Computed values

* bare MgO(100), ligand transfer O* + Hacnac → O-H* + acnac* (acnac = 4-iminopent-2-en-2-olate), which hands acnac to a top Mg atom (originally bonded to 5 O), 1.41 nm² cell: r2SCAN+rVV10 QTAIM charge of the reacting Mg atom in the transition state 1.74 e, QTAIM charge of the reacting O atom in the transition state -1.62 e, QTAIM charge of the reacting H atom in the transition state 0.56 e, QTAIM charge of the reacting N atom in the transition state -1.39 e